Relaxed structures from a DFT study of the C vacancy at the C core of the basal 90° Shockley partial in SiC (P63mc)

They can include metastable forms and reference structures, such as a clean host or a free molecule. Learned potentials proposed many of the starting structures, and made any amorphous part.

The defect in the dipole's cell (C447Si448, charge -2), relaxed in r2SCAN:
895
Lattice="19.5304 -20.1947 -1.4829 17.7455 20.1947 1.5496 0 0 12.3107" pbc="T T T"
C 7.025 -2.954 -0.065
Si 5.327 -2.248 -0.061
C 19.097 -17.97 -0.005
Si 20.893 -17.344 0.001
C 15.688 -15.425 0.002
C 20.979 -15.449 0.014
Si 17.46 -14.803 0.009
Si 22.771 -14.823 0.022
C 17.499 -12.909 0.022
C 22.813 -12.917 0.036
Si 15.735 -12.278 0.02
Si 21.041 -12.286 0.031
C 10.429 -10.41 0.019
C 15.737 -10.399 0.031
C 21.053 -10.391 0.041
Si 13.963 -9.779 0.028
Si 19.274 -9.761 0.039
C 8.653 -7.936 0.005
C 13.945 -7.901 0.037
C 19.255 -7.866 0.05
Si 10.42 -7.329 0.019
Si 15.701 -7.261 0.046
C 10.412 -5.471 0.028
C 31.816 -5.32 0.037
Si 6.949 -4.824 -0.026
Si 28.183 -4.566 0.04
C 33.74 -2.815 0.014
C 28.173 -2.595 0.015
Si 31.97 -2.148 0.001
Si 26.387 -12.313 0.054
C 26.4 -10.395 0.055
Si 24.621 -9.745 0.051
C 24.619 -7.829 0.059
C 29.974 -7.827 0.053
Si 21.026 -7.23 0.056
Si 26.403 -7.173 0.061
C 15.652 -5.381 0.062
C 20.974 -5.34 0.069
C 26.388 -5.254 0.071
Si 12.146 -4.808 0.061
Si 17.397 -4.729 0.067
Si 22.743 -4.69 0.077
C 12.088 -2.93 0.098
C 17.281 -2.838 0.082
C 22.624 -2.799 0.097
Si 10.331 -2.367 0.134
Si 15.479 -2.223 0.082
Si 20.799 -2.185 0.089
Si 26.22 -2.063 0.107
C 15.223 -0.342 0.096
C 20.572 -0.303 0.101
Si 13.343 0.247 0.106
Si 18.771 0.32 0.089
Si 24.038 0.366 0.147
C 25.814 -0.221 0.229
C 9.794 -0.56 0.499
C 8.257 -0.553 1.187
C 29.64 -0.191 1.38
Si 4.716 0.299 1.448
Si 18.239 -17.334 1.534
C 18.326 -15.441 1.547
Si 14.83 -14.779 1.543
Si 7.771 -7.337 1.541
C 7.784 -5.482 1.527
C 4.436 -2.874 1.485
C 31.004 -2.761 1.549
Si 7.882 -2.383 1.476
Si 2.71 -2.212 1.486
Si 29.212 -2.039 1.524
C 2.901 -0.316 1.467
C 34.878 -0.293 1.524
Si 36.674 0.332 1.538
Si 31.414 0.382 1.472
C 4.913 2.192 1.482
C 31.587 2.275 1.522
Si 6.751 2.782 1.496
Si 33.356 2.879 1.536
Si 28.163 3.014 1.536
C 6.807 4.688 1.522
C 28.177 4.869 1.55
C 12.206 9.772 1.549
Si 10.429 10.435 1.544
Si 15.776 10.402 1.55
C 15.802 12.305 1.535
C 21.107 12.289 1.541
Si 17.587 12.93 1.535
Si 22.881 12.9 1.543
Si 12.243 12.973 1.533
C 17.647 14.822 1.521
C 22.92 14.776 1.526
Si 14.101 15.483 1.516
Si 19.438 15.453 1.52
C 19.551 17.349 1.502
Si 17.808 17.995 1.499
C 23.65 -15.465 1.56
Si 20.107 -14.812 1.553
C 14.856 -12.895 1.556
C 20.15 -12.912 1.567
C 25.486 -12.942 1.589
Si 13.089 -12.272 1.555
Si 18.382 -12.284 1.564
Si 23.711 -12.293 1.579
C 13.087 -10.405 1.564
C 18.39 -10.396 1.574
C 23.726 -10.387 1.586
Si 11.313 -9.799 1.558
Si 16.615 -9.767 1.572
Si 21.944 -9.753 1.583
Si 27.293 -9.746 1.596
C 11.303 -7.934 1.559
C 16.593 -7.88 1.583
C 21.932 -7.851 1.593
C 27.299 -7.818 1.598
Si 13.058 -7.296 1.576
Si 18.356 -7.244 1.589
Si 23.711 -7.207 1.599
Si 29.082 -7.168 1.591
C 13.027 -5.427 1.593
C 18.303 -5.359 1.602
C 23.67 -5.31 1.612
C 29.096 -5.234 1.581
Si 9.548 -4.904 1.584
Si 14.76 -4.755 1.602
Si 20.06 -4.714 1.609
Si 30.927 -4.658 1.573
Si 25.45 -4.64 1.617
C 9.559 -3.079 1.632
C 14.661 -2.865 1.624
C 19.94 -2.822 1.624
C 25.352 -2.745 1.643
Si 12.875 -2.263 1.641
Si 18.133 -2.203 1.618
Si 23.49 -2.151 1.639
Si 34.669 -2.187 1.55
C 17.92 -0.318 1.622
Si 16.103 0.302 1.619
Si 21.415 0.338 1.643
C 10.498 2.093 1.631
C 15.931 2.196 1.609
C 21.245 2.231 1.618
C 26.427 2.389 1.62
Si 12.294 2.76 1.615
Si 17.694 2.833 1.608
Si 22.986 2.876 1.62
C 12.231 4.665 1.587
C 17.61 4.724 1.592
C 22.919 4.764 1.596
Si 8.619 5.283 1.565
Si 14.014 5.322 1.586
Si 19.376 5.364 1.591
Si 24.665 5.431 1.588
Si 29.945 5.448 1.551
C 8.633 7.217 1.555
C 13.989 7.232 1.571
C 19.338 7.258 1.575
C 24.643 7.305 1.574
C 29.953 7.321 1.564
Si 12.201 7.855 1.562
Si 17.557 7.876 1.57
Si 22.871 7.9 1.574
Si 28.179 7.924 1.564
C 17.551 9.768 1.555
C 22.861 9.775 1.56
Si 21.093 10.402 1.556
Si 26.4 10.393 1.564
C 12.566 -0.384 1.707
C 23.204 -0.277 1.675
Si 26.631 0.531 1.805
Si 10.697 0.197 1.864
Si 7.495 0.207 2.828
C 5.612 -0.354 2.939
Si 28.815 0.541 2.888
C 7.014 -2.973 3.026
Si 5.337 -2.247 3.014
C 32.245 -0.264 3.022
Si 2.058 0.322 3.009
C 7.68 2.11 3.009
C 2.23 2.216 3.021
Si 4.044 2.83 3.024
C 16.895 17.36 3.041
C 19.098 -17.97 3.072
Si 20.894 -17.345 3.077
C 15.688 -15.425 3.08
C 20.979 -15.449 3.091
Si 17.459 -14.803 3.087
Si 22.772 -14.825 3.099
C 17.499 -12.909 3.1
C 22.813 -12.919 3.113
Si 15.735 -12.279 3.098
Si 21.041 -12.286 3.109
Si 26.389 -12.315 3.131
C 10.431 -10.41 3.097
C 15.737 -10.4 3.108
C 21.053 -10.391 3.119
C 26.401 -10.396 3.132
Si 13.964 -9.781 3.105
Si 19.274 -9.761 3.116
Si 24.621 -9.746 3.128
C 8.651 -7.945 3.084
C 13.946 -7.905 3.113
C 19.255 -7.866 3.127
C 24.619 -7.83 3.136
C 29.975 -7.827 3.131
Si 10.425 -7.353 3.103
Si 15.701 -7.263 3.122
Si 21.026 -7.23 3.133
Si 26.403 -7.173 3.139
C 10.421 -5.51 3.116
C 15.656 -5.382 3.135
C 20.974 -5.34 3.146
C 26.387 -5.254 3.148
C 31.816 -5.32 3.115
Si 6.942 -4.842 3.059
Si 12.149 -4.822 3.136
Si 17.402 -4.731 3.142
Si 28.183 -4.566 3.118
C 33.739 -2.815 3.093
C 28.173 -2.595 3.093
Si 31.969 -2.148 3.079
Si 34.034 0.346 3.058
C 34.203 2.238 3.074
C 29.006 2.397 3.059
Si 9.548 2.692 3.138
Si 15.021 2.814 3.148
Si 30.762 2.938 3.066
C 9.525 4.627 3.115
C 14.936 4.708 3.129
C 20.273 4.739 3.134
C 25.543 4.832 3.128
C 30.811 4.816 3.087
Si 5.926 5.336 3.061
Si 11.318 5.29 3.121
Si 16.708 5.35 3.128
Si 22.03 5.383 3.132
Si 27.3 5.465 3.096
C 11.309 7.216 3.104
C 16.671 7.25 3.112
C 21.996 7.272 3.115
C 27.294 7.329 3.102
Si 9.529 7.86 3.095
Si 14.884 7.868 3.107
Si 20.22 7.885 3.112
Si 25.521 7.917 3.11
C 9.537 9.786 3.084
C 14.882 9.768 3.092
C 20.21 9.77 3.097
C 25.514 9.78 3.103
Si 13.104 10.411 3.087
Si 18.44 10.402 3.092
Si 23.741 10.393 3.099
C 13.128 12.324 3.074
C 18.461 12.298 3.077
C 23.744 12.267 3.086
Si 14.922 12.941 3.072
Si 20.239 12.921 3.077
C 14.979 14.837 3.058
C 20.294 14.808 3.062
Si 22.077 15.428 3.061
Si 16.781 15.464 3.057
Si 22.743 -4.69 3.154
C 12.098 -2.942 3.168
C 17.293 -2.84 3.156
C 22.624 -2.799 3.174
Si 10.333 -2.401 3.195
Si 15.501 -2.223 3.157
Si 20.799 -2.186 3.165
Si 26.219 -2.063 3.185
C 15.289 -0.339 3.166
C 20.57 -0.303 3.177
Si 13.476 0.274 3.189
Si 18.769 0.32 3.163
Si 24.036 0.366 3.225
C 13.253 2.169 3.155
C 18.6 2.214 3.151
C 23.861 2.261 3.164
Si 20.353 2.851 3.153
Si 25.569 2.964 3.156
C 25.813 -0.221 3.307
C 9.928 -0.57 3.482
C 8.336 -0.548 4.251
Si 7.915 -2.375 4.544
C 2.928 -0.315 4.533
C 29.639 -0.19 4.458
Si 4.766 0.293 4.507
C 4.935 2.187 4.55
Si 18.24 -17.334 4.611
C 23.653 -15.47 4.633
C 18.326 -15.441 4.624
Si 14.83 -14.779 4.621
Si 20.107 -14.812 4.63
C 14.856 -12.895 4.634
C 20.15 -12.912 4.644
Si 13.09 -12.274 4.633
Si 18.382 -12.284 4.642
C 13.089 -10.407 4.642
Si 11.314 -9.803 4.64
Si 16.615 -9.768 4.649
C 11.306 -7.942 4.645
Si 7.771 -7.34 4.62
C 7.786 -5.488 4.608
C 4.442 -2.87 4.562
C 31.003 -2.761 4.627
Si 2.718 -2.21 4.562
Si 34.671 -2.187 4.628
Si 29.211 -2.038 4.602
C 34.881 -0.293 4.601
Si 36.679 0.332 4.614
Si 31.413 0.382 4.55
C 31.586 2.275 4.6
Si 6.782 2.754 4.561
Si 33.355 2.879 4.614
Si 28.163 3.014 4.614
C 6.818 4.672 4.595
C 28.177 4.869 4.628
Si 8.627 5.275 4.644
Si 29.945 5.448 4.628
C 8.636 7.214 4.634
C 13.993 7.236 4.648
C 29.953 7.32 4.641
Si 12.203 7.857 4.642
Si 17.558 7.877 4.65
Si 28.179 7.924 4.642
C 12.207 9.773 4.628
C 17.552 9.769 4.635
C 22.859 9.771 4.64
Si 10.43 10.436 4.622
Si 15.777 10.403 4.629
Si 21.092 10.4 4.635
Si 26.399 10.387 4.642
C 15.802 12.306 4.614
C 21.104 12.286 4.62
Si 17.588 12.93 4.614
Si 22.877 12.894 4.622
Si 12.244 12.973 4.611
C 17.648 14.822 4.599
C 22.914 14.769 4.606
Si 14.101 15.483 4.595
Si 19.44 15.453 4.598
C 19.555 17.349 4.579
Si 17.811 17.995 4.577
C 17.997 19.891 4.559
C 25.486 -12.944 4.663
Si 23.712 -12.294 4.655
C 18.39 -10.396 4.652
C 23.726 -10.388 4.664
Si 21.944 -9.754 4.661
Si 27.293 -9.746 4.673
C 16.594 -7.88 4.659
C 21.931 -7.851 4.671
C 27.299 -7.818 4.676
Si 13.061 -7.303 4.653
Si 18.357 -7.245 4.667
Si 23.71 -7.207 4.677
Si 29.082 -7.168 4.669
C 13.035 -5.437 4.666
C 18.304 -5.36 4.679
C 23.669 -5.31 4.69
C 29.096 -5.235 4.659
Si 9.554 -4.918 4.657
Si 14.767 -4.76 4.677
Si 20.062 -4.714 4.687
Si 30.927 -4.658 4.651
Si 25.449 -4.64 4.695
C 9.573 -3.102 4.691
C 14.683 -2.871 4.694
C 19.944 -2.823 4.702
C 25.351 -2.745 4.721
Si 12.905 -2.269 4.704
Si 18.14 -2.204 4.697
Si 23.488 -2.151 4.717
C 12.688 -0.382 4.73
C 17.932 -0.32 4.705
Si 16.125 0.303 4.707
Si 21.411 0.337 4.721
C 10.537 2.084 4.694
C 15.938 2.198 4.693
C 21.243 2.231 4.697
C 26.426 2.389 4.697
Si 12.316 2.768 4.692
Si 17.699 2.834 4.689
Si 22.985 2.876 4.698
C 12.242 4.671 4.664
C 17.613 4.725 4.671
C 22.918 4.764 4.675
Si 14.021 5.327 4.665
Si 19.378 5.364 4.67
Si 24.664 5.431 4.666
C 19.339 7.259 4.654
C 24.643 7.305 4.652
Si 22.87 7.897 4.652
C 23.201 -0.278 4.753
Si 10.857 0.187 4.84
Si 26.63 0.531 4.883
C 5.628 -0.352 6.011
Si 7.57 0.19 5.981
Si 28.814 0.541 5.967
C 19.1 -17.97 6.148
Si 6.954 -4.82 6.137
C 7.037 -2.946 6.102
Si 5.351 -2.234 6.088
C 32.246 -0.264 6.099
Si 2.074 0.321 6.078
Si 34.034 0.346 6.134
C 7.697 2.101 6.089
C 2.236 2.214 6.093
C 29.006 2.398 6.137
Si 4.053 2.824 6.092
Si 30.762 2.939 6.144
Si 5.928 5.331 6.13
C 14.979 14.837 6.136
C 20.296 14.81 6.14
Si 22.079 15.432 6.139
Si 16.782 15.464 6.135
C 16.898 17.361 6.118
Si 20.897 -17.346 6.15
C 20.981 -15.45 6.166
C 15.688 -15.425 6.158
Si 17.46 -14.803 6.164
Si 22.774 -14.827 6.173
C 17.499 -12.909 6.178
C 22.813 -12.92 6.189
Si 15.735 -12.279 6.176
Si 21.041 -12.286 6.186
Si 26.389 -12.316 6.206
C 10.43 -10.411 6.177
C 15.738 -10.4 6.186
C 21.053 -10.391 6.196
C 26.4 -10.397 6.209
Si 13.965 -9.782 6.184
Si 19.274 -9.761 6.194
Si 24.621 -9.746 6.205
C 8.652 -7.94 6.165
C 13.948 -7.906 6.193
C 19.254 -7.866 6.205
C 24.619 -7.83 6.214
C 29.975 -7.827 6.209
Si 10.426 -7.346 6.186
Si 15.703 -7.265 6.2
Si 21.026 -7.23 6.211
Si 26.403 -7.173 6.217
C 10.425 -5.499 6.199
C 15.659 -5.385 6.213
C 20.974 -5.34 6.225
C 26.387 -5.254 6.226
C 31.816 -5.32 6.193
Si 12.163 -4.828 6.207
Si 17.404 -4.732 6.221
Si 22.743 -4.69 6.232
Si 28.183 -4.566 6.196
C 12.129 -2.965 6.229
C 17.3 -2.842 6.234
C 33.739 -2.815 6.17
C 28.172 -2.595 6.171
Si 10.367 -2.402 6.216
Si 15.511 -2.227 6.234
Si 20.798 -2.186 6.245
Si 31.97 -2.148 6.156
Si 18.769 0.319 6.249
C 13.249 2.157 6.241
C 18.6 2.213 6.233
C 34.203 2.239 6.152
C 23.86 2.261 6.242
Si 9.558 2.642 6.212
Si 15.017 2.808 6.232
Si 20.353 2.85 6.233
Si 25.569 2.964 6.234
C 9.533 4.603 6.194
C 14.934 4.703 6.208
C 20.273 4.739 6.213
C 25.543 4.833 6.207
C 30.811 4.816 6.165
Si 11.318 5.279 6.199
Si 16.707 5.348 6.208
Si 22.03 5.383 6.211
Si 27.3 5.465 6.174
C 11.309 7.21 6.182
C 16.67 7.248 6.191
C 21.996 7.271 6.195
C 27.295 7.33 6.18
Si 9.531 7.86 6.171
Si 14.883 7.865 6.187
Si 20.22 7.884 6.192
Si 25.521 7.916 6.189
C 9.538 9.785 6.161
C 14.882 9.766 6.171
C 20.21 9.77 6.177
C 25.514 9.779 6.184
Si 13.105 10.411 6.165
Si 18.44 10.403 6.172
Si 23.741 10.393 6.178
C 13.129 12.324 6.152
C 18.462 12.299 6.156
C 23.744 12.266 6.164
Si 14.922 12.941 6.151
Si 20.24 12.922 6.156
C 22.623 -2.799 6.253
Si 26.219 -2.063 6.263
C 10.246 -0.599 6.327
C 15.296 -0.343 6.253
C 20.57 -0.304 6.258
Si 13.478 0.262 6.278
Si 24.035 0.366 6.302
C 25.811 -0.221 6.384
C 29.64 -0.191 7.536
C 4.45 -2.863 7.64
Si 2.722 -2.209 7.638
C 8.06 -0.502 7.575
C 2.929 -0.315 7.611
Si 4.769 0.289 7.585
Si 31.414 0.382 7.628
C 4.932 2.185 7.624
Si 6.772 2.763 7.629
C 18.006 19.891 7.633
Si 18.241 -17.335 7.687
C 23.652 -15.469 7.71
C 18.327 -15.442 7.701
Si 14.83 -14.779 7.698
Si 20.108 -14.813 7.707
C 14.856 -12.895 7.712
C 20.151 -12.913 7.721
C 25.486 -12.943 7.74
Si 13.09 -12.273 7.711
Si 18.383 -12.285 7.719
Si 23.712 -12.294 7.732
C 13.089 -10.405 7.72
C 18.39 -10.396 7.73
C 23.726 -10.388 7.741
Si 11.314 -9.8 7.719
Si 16.615 -9.768 7.728
Si 21.944 -9.754 7.738
C 11.307 -7.938 7.725
C 16.593 -7.88 7.739
C 21.931 -7.851 7.749
Si 7.776 -7.322 7.698
Si 13.063 -7.301 7.734
Si 18.356 -7.245 7.745
Si 29.082 -7.168 7.746
C 7.793 -5.461 7.69
C 13.038 -5.436 7.747
C 29.096 -5.235 7.737
Si 9.558 -4.872 7.733
Si 30.927 -4.658 7.729
C 31.004 -2.761 7.705
Si 7.893 -2.317 7.651
Si 34.671 -2.186 7.704
Si 29.212 -2.038 7.68
C 34.882 -0.293 7.676
Si 36.68 0.332 7.687
C 31.586 2.275 7.678
Si 33.356 2.879 7.691
Si 28.163 3.014 7.692
C 12.227 4.642 7.744
C 6.814 4.678 7.665
C 28.177 4.869 7.705
Si 8.623 5.276 7.71
Si 14.01 5.311 7.743
Si 19.376 5.363 7.749
Si 24.664 5.431 7.744
Si 29.945 5.448 7.707
C 8.634 7.214 7.707
C 13.987 7.225 7.725
C 19.338 7.258 7.733
C 24.643 7.305 7.731
C 29.953 7.32 7.72
Si 12.2 7.852 7.72
Si 17.556 7.875 7.729
Si 22.871 7.899 7.731
Si 28.179 7.923 7.72
C 12.206 9.77 7.706
C 17.551 9.768 7.713
C 22.86 9.773 7.72
Si 10.43 10.435 7.7
Si 15.776 10.402 7.708
Si 21.093 10.402 7.713
Si 26.4 10.39 7.722
C 15.803 12.305 7.692
C 21.108 12.29 7.698
Si 17.588 12.931 7.692
Si 22.881 12.902 7.699
Si 12.244 12.973 7.689
C 17.649 14.823 7.677
C 22.923 14.78 7.683
Si 14.101 15.483 7.672
Si 19.442 15.455 7.675
C 19.559 17.35 7.655
Si 17.814 17.995 7.653
Si 27.293 -9.747 7.75
C 27.299 -7.819 7.754
Si 23.71 -7.207 7.754
C 18.303 -5.36 7.76
C 23.669 -5.31 7.768
Si 14.771 -4.763 7.755
Si 20.061 -4.714 7.766
Si 25.449 -4.64 7.772
C 9.576 -3.033 7.751
C 14.696 -2.878 7.77
C 19.942 -2.823 7.783
C 25.351 -2.745 7.799
Si 12.925 -2.28 7.766
Si 18.135 -2.205 7.78
Si 23.488 -2.151 7.796
C 12.677 -0.406 7.824
C 17.924 -0.321 7.791
C 23.202 -0.278 7.831
Si 16.11 0.297 7.8
Si 21.412 0.337 7.801
C 10.5 2.004 7.809
C 15.932 2.192 7.777
C 21.244 2.231 7.775
C 26.426 2.389 7.775
Si 12.291 2.721 7.781
Si 17.694 2.831 7.771
Si 22.985 2.876 7.777
C 17.61 4.722 7.751
C 22.919 4.764 7.753
Si 10.782 0.022 7.897
Si 26.631 0.531 7.959
Si 28.816 0.541 9.044
Si 7.413 0.242 9.097
C 19.099 -17.971 9.226
Si 20.896 -17.346 9.229
C 20.981 -15.45 9.245
C 15.688 -15.425 9.235
Si 17.46 -14.804 9.242
C 8.655 -7.933 9.24
Si 6.953 -4.804 9.222
C 7.031 -2.932 9.203
C 33.74 -2.815 9.247
C 28.173 -2.595 9.248
Si 10.419 -2.276 9.226
Si 5.336 -2.232 9.182
Si 31.97 -2.148 9.234
C 5.551 -0.341 9.157
C 32.247 -0.264 9.177
Si 2.062 0.321 9.152
Si 34.036 0.346 9.211
C 7.636 2.137 9.18
C 2.233 2.214 9.169
C 34.205 2.238 9.229
C 29.007 2.398 9.215
Si 4.048 2.826 9.168
Si 30.762 2.939 9.221
C 30.811 4.817 9.242
Si 5.926 5.333 9.205
Si 9.529 7.857 9.247
C 9.537 9.783 9.238
C 14.88 9.762 9.248
Si 13.104 10.409 9.243
Si 18.441 10.403 9.249
C 13.128 12.323 9.23
C 18.463 12.3 9.233
C 23.749 12.275 9.242
Si 14.922 12.941 9.228
Si 20.242 12.925 9.233
C 14.979 14.837 9.214
C 20.299 14.813 9.218
Si 22.084 15.438 9.217
Si 16.782 15.464 9.212
C 16.898 17.361 9.194
Si 22.773 -14.826 9.251
C 17.499 -12.909 9.255
C 22.814 -12.919 9.267
Si 15.735 -12.278 9.253
Si 21.041 -12.286 9.263
Si 26.387 -12.315 9.284
C 10.429 -10.409 9.254
C 15.737 -10.399 9.264
C 21.053 -10.391 9.274
C 26.4 -10.397 9.287
Si 13.964 -9.78 9.263
Si 19.274 -9.761 9.272
Si 24.621 -9.746 9.283
C 13.947 -7.903 9.274
C 19.254 -7.866 9.283
C 24.619 -7.83 9.291
C 29.974 -7.828 9.286
Si 10.424 -7.332 9.26
Si 15.702 -7.263 9.28
Si 21.026 -7.23 9.289
Si 26.403 -7.174 9.294
C 10.423 -5.479 9.268
C 15.656 -5.384 9.296
C 20.973 -5.34 9.303
C 26.387 -5.255 9.304
C 31.816 -5.321 9.27
Si 12.156 -4.814 9.28
Si 17.401 -4.731 9.301
Si 22.742 -4.69 9.31
Si 28.183 -4.566 9.273
C 12.13 -2.946 9.295
C 17.29 -2.842 9.318
C 22.623 -2.799 9.331
Si 15.493 -2.228 9.323
Si 20.797 -2.186 9.324
Si 26.22 -2.063 9.34
C 15.262 -0.347 9.347
C 20.57 -0.304 9.338
Si 18.767 0.319 9.329
C 13.229 2.136 9.327
C 18.601 2.213 9.312
C 23.861 2.261 9.32
Si 9.497 2.669 9.269
Si 15.001 2.796 9.314
Si 20.353 2.85 9.31
Si 25.569 2.964 9.312
C 9.514 4.613 9.26
C 14.924 4.692 9.287
C 20.273 4.738 9.291
C 25.544 4.832 9.284
Si 11.306 5.27 9.273
Si 16.699 5.342 9.285
Si 22.03 5.383 9.289
Si 27.3 5.465 9.252
C 11.306 7.204 9.258
C 16.666 7.244 9.268
C 21.996 7.272 9.273
C 27.294 7.33 9.258
Si 14.878 7.858 9.264
Si 20.22 7.885 9.269
Si 25.521 7.918 9.267
C 20.211 9.771 9.255
C 25.514 9.782 9.262
Si 23.744 10.399 9.255
Si 13.408 0.237 9.381
Si 24.037 0.366 9.38
C 25.813 -0.221 9.461
C 8.219 -0.407 10.614
C 29.641 -0.191 10.613
C 4.432 -2.869 10.72
Si 7.914 -2.283 10.718
Si 2.707 -2.21 10.719
C 2.887 -0.315 10.699
Si 4.694 0.301 10.678
Si 31.415 0.382 10.705
C 4.909 2.194 10.714
Si 6.747 2.785 10.721
Si 14.101 15.483 10.749
C 19.556 17.351 10.731
Si 17.812 17.995 10.728
C 18 19.891 10.708
Si 18.241 -17.335 10.766
C 23.648 -15.464 10.793
C 18.327 -15.442 10.779
Si 14.83 -14.779 10.776
Si 20.108 -14.813 10.785
C 14.856 -12.894 10.789
C 20.151 -12.913 10.799
C 25.485 -12.939 10.821
Si 13.089 -12.272 10.788
Si 18.382 -12.284 10.797
Si 23.711 -12.292 10.811
C 13.087 -10.404 10.798
C 18.39 -10.396 10.808
C 23.726 -10.387 10.819
Si 11.313 -9.797 10.794
Si 16.615 -9.767 10.806
Si 21.943 -9.753 10.816
Si 27.292 -9.747 10.828
C 11.304 -7.933 10.798
C 16.593 -7.88 10.818
C 21.931 -7.851 10.826
C 27.298 -7.819 10.831
Si 7.785 -7.315 10.773
Si 13.058 -7.293 10.811
Si 18.356 -7.245 10.824
Si 23.71 -7.207 10.832
Si 29.082 -7.168 10.824
C 7.81 -5.449 10.76
C 13.025 -5.422 10.828
C 18.302 -5.359 10.838
C 23.669 -5.31 10.845
C 29.096 -5.235 10.814
Si 9.571 -4.829 10.79
Si 14.76 -4.757 10.835
Si 20.059 -4.714 10.844
Si 30.927 -4.658 10.806
Si 25.45 -4.64 10.85
C 9.618 -2.94 10.803
C 31.004 -2.761 10.782
Si 34.671 -2.187 10.782
Si 29.212 -2.039 10.757
C 34.881 -0.293 10.754
Si 36.678 0.331 10.766
C 10.39 2.023 10.836
C 31.587 2.274 10.755
Si 12.246 2.692 10.844
Si 17.693 2.83 10.846
Si 33.357 2.879 10.768
Si 28.163 3.014 10.769
C 12.204 4.625 10.819
C 6.805 4.689 10.752
C 17.608 4.721 10.827
C 22.919 4.764 10.83
C 28.177 4.869 10.783
Si 8.617 5.278 10.789
Si 13.997 5.3 10.82
Si 19.375 5.363 10.826
Si 24.665 5.432 10.822
Si 29.945 5.449 10.784
C 8.633 7.214 10.786
C 13.981 7.219 10.804
C 19.337 7.258 10.809
C 24.643 7.306 10.808
C 29.953 7.321 10.797
Si 12.197 7.851 10.795
Si 17.555 7.874 10.805
Si 22.871 7.901 10.808
Si 28.179 7.925 10.798
C 12.205 9.769 10.782
C 17.551 9.767 10.789
C 22.862 9.777 10.796
Si 10.429 10.434 10.777
Si 15.776 10.401 10.784
Si 21.094 10.404 10.79
Si 26.401 10.395 10.798
C 15.803 12.305 10.769
C 21.11 12.292 10.776
Si 17.588 12.931 10.769
Si 22.884 12.907 10.777
Si 12.243 12.972 10.766
C 17.649 14.823 10.754
C 22.925 14.785 10.762
Si 19.441 15.455 10.752
C 14.659 -2.874 10.856
C 19.939 -2.822 10.86
C 25.352 -2.745 10.877
Si 12.867 -2.269 10.862
Si 18.131 -2.203 10.858
Si 23.49 -2.151 10.873
C 12.501 -0.435 10.899
C 17.918 -0.319 10.869
C 23.204 -0.277 10.909
Si 16.097 0.297 10.875
Si 21.415 0.338 10.878
C 15.93 2.191 10.852
C 21.245 2.231 10.852
C 26.427 2.389 10.853
Si 22.986 2.876 10.854
Si 10.112 0.118 11.038
Si 26.632 0.531 11.037
Si 7.341 0.233 12.128
Si 28.816 0.541 12.121
C 5.528 -0.35 12.205
Si 2.048 0.322 12.242
C 32.247 -0.264 12.255
Si 34.035 0.346 12.29
C 7.622 2.124 12.27
C 2.227 2.215 12.253
C 34.204 2.238 12.307
C 29.007 2.398 12.292
Si 4.039 2.833 12.256
Si 30.762 2.939 12.299
C 9.511 4.615 12.346
C 30.811 4.817 12.32
Si 5.922 5.34 12.291
Si 27.3 5.465 12.329
C 11.305 7.207 12.336
C 16.666 7.245 12.345
C 21.996 7.272 12.349
C 27.294 7.33 12.335
Si 9.528 7.859 12.325
Si 14.878 7.861 12.338
Si 20.22 7.885 12.345
Si 25.521 7.919 12.343
C 9.537 9.784 12.316
C 14.881 9.764 12.324
C 20.21 9.771 12.331
C 25.515 9.783 12.337
Si 13.104 10.41 12.319
Si 18.44 10.403 12.325
Si 23.746 10.402 12.332
C 13.128 12.323 12.307
C 18.462 12.299 12.31
C 23.754 12.28 12.318
Si 14.921 12.941 12.305
Si 20.24 12.923 12.31
C 14.979 14.837 12.291
C 20.294 14.811 12.295
Si 22.076 15.433 12.294
Si 16.781 15.464 12.289
C 16.897 17.361 12.272
C 13.212 2.145 12.388
C 18.603 2.214 12.386
C 23.862 2.261 12.397
Si 9.493 2.676 12.375
Si 14.996 2.796 12.38
Si 20.354 2.851 12.386
Si 25.569 2.964 12.389
C 14.922 4.694 12.362
C 20.273 4.739 12.367
C 25.544 4.833 12.362
Si 11.307 5.276 12.351
Si 16.699 5.343 12.36
Si 22.03 5.383 12.365
C 17.991 19.891 13.793
